Computed values

Calculations on the band of the antisymmetric C-H stretch of CH2 bonded to two C (mixed with the antisymmetric C-H stretch of CH2 bonded to C and Si; antisymmetric C-H stretch of CH3 bonded to C; one mode per cell) at the reacting site after the step O-H* + O-Si(nPr)Cl2* → (O)2Si(nPr)Cl* + HCl (earlier: Si(nPr)Cl3 binds at O-H and loses Cl as HCl) on amorphous SiO2 with 4.1 OH per nm² (1.5 nm² cell) with GGA-PBEsol (remark: one small patch, and a learned potential made the glass; the product may have lower forms) yield an average interatomic distance in the bonds that stretch of 1.106 Å.